dried amorphous SiO2, with strained, exposed Si and 1.4 free OH per nm², C atom (bonded to 3 H and Al; one of 2 alike) of intact adsorbed AlMe3, coverage 0.69 per nm²; r2SCAN on r2SCAN+rVV10 geometries (remark: one small patch, and a learned potential made the glass; the surface is metastable, as it has a lower form; partly dissociated, with a bond stretched by over 18%; at best metastable, as a reacted form is lower); Q_Bader of C (ground state) -0.72 e; Bader atomic charge q(C) in the core-hole final state, hole charge counted -1.38 e; gain in QTAIM electron population of the adsorbate due to the core hole (exaggerates the charge transfer) 0.08